First-principles data

trigonal YPdPt2Si2 (space group P-3m1) by DFT (r2SCAN) → formation energy -1.03 eV/atom
Tl3AgMn2Cl9 (space group P-3m1) by r2SCAN+U+rVV10 → formation energy -1.25 eV/atom
orthorhombic BaYFeO4 (space group Pnma) by r2SCAN+U → formation energy -2.96 eV/atom
trigonal Sr3Cu2RhO9 (space group P-3m1) by DFT (r2SCAN) → formation energy -1.67 eV/atom
orthorhombic Sc3Zr2In3 (space group Immm) by DFT (r2SCAN) → formation energy -0.43 eV/atom
La2Pd3PtSi4 (space group P-4m2) by DFT (r2SCAN) → formation energy -0.99 eV/atom
triclinic C34H26 (space group P-1) by r2SCAN+rVV10 → formation energy 0.02 eV/atom
Cd2CoBr6 (space group P-31m) by r2SCAN+U+rVV10 → formation energy -0.92 eV/atom
orthorhombic Rb2SrCdP2 (space group Pmc21) by r2SCAN+rVV10 → formation energy -0.70 eV/atom
Y2Co (space group Pnma) by DFT (r2SCAN) → formation energy 0.04 eV/atom
Y2Co2NiB6 (space group Cmmm) by DFT (r2SCAN) → formation energy -0.56 eV/atom
rhombohedral Ag6RhCl12 (space group R-3) by r2SCAN+rVV10 → formation energy -0.69 eV/atom